First-principles data

ordered Ga$_{0.4}$Al$_{0.6}$P$_{0.6}$Sb$_{0.4}$ (space group #44) | PET-OMat-S (machine-learned potential) | volume: 24.2 Å3/atom
V$_{8}$AlGe$_{2}$ (space group #12) | PBEsol | volume: 13.3 Å3/atom
Y5ScN6 (space group C2/m) | r²SCAN+rVV10 | volume: 14.0 Å3/atom
K3NaAu2As2 (space group Pm) | SevenNet-l3i5 (machine-learned potential) | volume: 29.1 Å3/atom